DFT results

[LAK on r2SCAN geometries] amorphous InGaZnO4 of low density (4.75 g/cm³), O atom (bonded to 1 In, 1 Ga and 1 Zn; 2.66 Å from the defect) at an O vacancy holding one H (charge -1; as H on metal; the missing O was bonded to 2 In and 1 Ga; nearest metals Ga at 1.9 Å, In at 2.0 Å, In at 2.2 Å, Zn at 3.3 Å and Zn at 3.4 Å) (remark: such values missed their lab check; a learned potential made the glass; the structure isn't a minimum in HSE06; metals trap two of the electrons, and in HSE06 such forms are almost never as stable as charge +1): quadrupole coupling C_Q of ¹⁷O = 4.95 MHz